| Crystal | Symmetry | Case | Functional | Remark | Result |
|---|---|---|---|---|---|
| gaseous ethyldimethylamine (NEtMe2) | - | C atom (bonded to 2 H, N and C), gas phase, single molecule | r2SCAN ΔSCF on r2SCAN+rVV10 geometries | - | C 1s BE (vs. E_vac, one-point calibration to experiment) 291.21 eV; C 1s XPS peak shift in binding energy, referenced to C with 4 bonded H neighbours in CH4 vapour 0.37 eV; initial-state term of ΔEB(C 1s) relative to C attached to 4 H in CH4 gas 1.14 eV; C 1s final-state shift (screening part only) vs. C bonded to 4 H in CH4(g) -0.77 eV |
| Ni in place of one Si atom 2.5 Å below the Ni/Si-terminated NiSi(111) surface | - | axis convention b < a < c | BEEF-vdW on rescaled rev-vdW-DF2 geometries | the same calculation in rev-vdW-DF2 missed its lab check on pure metals; a whole plane shifted sideways, so it may depend on the slab's size; metastable, as a structure with a displaced host atom lies lower | E_sub (Ni replacing Si, vs. solid Si and FM solid Ni) 1.15 eV; segregation energy ΔE_seg referenced to a like site 4.9 Å beneath the surface (negative values favour this site) -0.12 eV |
| Ca⁺ + H + 2e⁻ channel of gas-phase CaH electron ionization | - | - | r2SCAN-D4//ωB97X-D3(BJ) | not checked against measurements | thermodynamic energy threshold E_thr at 0 K 7.88 eV |
| gaseous OsOF⁺ | - | cation of: fluorooxoosmium | ωB97M-V//ωB97X-D3(BJ) | a ground state's spin is unsure; spin-contaminated | spin multiplicity of the ground state 1 |
| aqueous Si(OH)3-CH2SiH3 + H3O⁺ acid hydrolysis reaction (Si–C cleavage, cluster model of SiC or SiCO) | - | 2 additional explicit H₂O, etchant at 1 mol L⁻¹, alternative pathway (direct, no adduct) rather than the lowest found | r2SCAN-D4/SMD//B3LYP-D4 | this method missed its lab check; probably too high, as the hydronium must stay beside the bond | ΔG‡ at 25 °C (maximum rise in G from the reactants or any prior minimum) 135.8 kJ mol⁻¹ |
| cubic Al3Li | Pm-3m | Al_Li–Li_i defect pair, lowest-energy configuration found | r2SCAN + dilute-defect thermodynamics | not checked against measurements | effective formation energy at 300 °C in the stoichiometric crystal 2.36 eV; effective formation energy at 300 °C with 0.2 at.% excess Al 2.33 eV; effective formation energy at 300 °C with 0.2 at.% excess Li 2.39 eV |
| amorphous HfO2 surface at a coverage of 6.7 OH per nm² | - | C atom (bonded to H, O and C, and to O of the surface) of intact adsorbed butanal, surface coverage 0.84 nm⁻² | r2SCAN on r2SCAN+rVV10 geometries | one small patch, and a learned potential made the glass; a bond of the surface opens | Bader effective charge of carbon in the ground state 1.02 e; net Bader charge of the core-ionized carbon atom, core-hole charge included -0.09 e; Bader electrons gained by the adsorbate upon core-hole creation (overestimates the charge transfer) 0.62 |
| amorphous SiO2 surface with 4.1 OH nm⁻² | - | etch step (*O)2SiF2 + HF(g) + H2O(g) → (*O)SiF3 + *OH + H2O(g) (HF breaking the Si-O back bond, with H2O as the proton's relay; once the site has reacted with 1 HF), Si site with initial d(Si–F) = 1.57, 1.57 Å and d(Si–O) = 1.61, 1.61 Å, 1.45 nm² supercell | ωB97M-V//r2SCAN+rVV10 with a CCSD(T) cluster correction | not checked against measurements; one patch of a glass that a learned potential made; one site of one small amorphous model; the surface is metastable, as it has a lower form | initial-state coadsorption energy E_coads for both molecules (negative values indicate binding) -1.21 eV; reaction energy from the separated reactants to the separated products -0.55 eV; reaction energy with products still adsorbed, relative to the separated reactants -1.27 eV; E_des(product) 0.71 eV |
| gas-phase reaction YCl2(OH) → YCl2 + OH | - | - | CCSD(T)//PBE0-D3(BJ) | not checked against measurements | enthalpy of bond dissociation at 298 K 542.1 kJ mol⁻¹ |
| ZrO2, tetragonal, S.G. P42/nmc, 6.25% of cation sites occupied by Ti | - | lattice-matched to the polar phase's (001) plane under 0% biaxial strain, own minimum-energy orientation, cation disorder from a single Zr30Ti2O64 SQS | HSE06 on r2SCAN+rVV10 geometries | not checked against measurements | energy of the highest filled state with respect to the polar Pca2_1 film's, with the anions as the alignment reference -0.16 eV; conduction band edge relative to that of the polar Pca21 film, with levels aligned at the anions 0.33 eV |
| gaseous [YF3]2 | - | - | PBE0-D3(BJ) | - | electric dipole moment 0.01 D; energy of the highest-lying occupied molecular orbital -10.81 eV; calculated HOMO–LUMO gap 9.02 eV; ZPVE 30.1 kJ mol⁻¹; standard molar entropy at 298 K 451 J/(mol K); harmonic vibrational frequency of the most intense IR band 599 cm⁻¹ |
| protolysis reaction WCl6(g) + CH3CH(CH3)OH(g) → W(CH3CH(CH3)O)Cl5(g) + HCl(g) | - | - | ωB97X-D3(BJ) (ωB97X-V for some structures) | - | ΔS‡(298 K, 1 bar) relative to separated reactants on the singlet surface -170.2 J/(mol K); ZPVE term in the enthalpy barrier for the singlet channel with respect to infinitely separated reactants -9.5 kJ mol⁻¹ |
| diamond cubic Si | Fd-3m | interstitial Ru, charge +1, spin 1/2, about D2d symmetry, nucleus: Si with 4 Si at 2.36 Å, 6.11 Å from the atom with the most spin, mean of 8 alike | PBEsol on HSE06 geometries | the isotropic part lacks core polarization | isotropic part of the ²⁹Si hyperfine tensor -1.62 MHz; silicon-29 dipolar hyperfine coupling constant (A∥ − A_iso)/2 -0.91 MHz |
| amorphous Si3N4 with 4.3 NH2 and 4.3 NH per nm² | - | reaction N-H* + HfI4 → N-HfI3* + HI at a full inhibitor layer of acetic acid (bound by AcOH + NH2* → C2H3O2* + NH3; 4.3 per nm²), less one molecule per cell,, 1.16 nm² cell, gas at 10 Pa | transition-state theory on rev-vdW-DF2//r2SCAN+rVV10 | not checked against measurements; its edge-sharing tetrahedra may be unusually reactive; one patch of a glass that a learned potential made; the slab has a lower form; with estimated vibrations | Arrhenius activation energy referenced to the adsorbed state at 250 °C 1.60 eV; log k (base 10, k in s⁻¹) for the surface reaction from the adsorbed state at 250 °C -2.3; log10 of the reaction probability per surface collision at 250 °C -6.7 |
| gaseous tetrakis(isocyanato)silane (Si(NCO)4) | - | N atom (bonded to C and Si; one of 4 alike), gas phase, single molecule | r2SCAN ΔSCF on r2SCAN+rVV10 geometries | - | N 1s BE (vs. E_vac, one-point calibration to experiment) 406.04 eV; N 1s XPS peak shift in binding energy, referenced to N with 3 bonded H neighbours in NH3 vapour 0.52 eV; initial-state term of ΔEB(N 1s) relative to N attached to 3 H in NH3 gas 1.78 eV; N 1s final-state shift (screening part only) vs. N bonded to 3 H in NH3(g) -1.26 eV |
| wurtzite AlN with Cr on 8.33% of the cation sites | - | stress-free, one quasi-random Al44Cr4N48 cell, uniform polarization reversal through the layered hexagonal structure | r2SCAN+rVV10 | an electronic state is unsure | anion switching displacement relative to the cations (mean) 1.145 Å; anion effective charge Z_eff averaged over its displacement -2.98 e |